{"formula": "gas-phase reaction Ge(guan)2 → Ge(guan) + guan", "case": "guan: N,N'-diisopropyl-2-dimethylamidoguanidinato", "xc": "r2SCAN-D4//PBE0-D3(BJ)", "remark": "not checked against measurements", "bond dissociation enthalpy at 298 K [kJ/mol]": 262.8}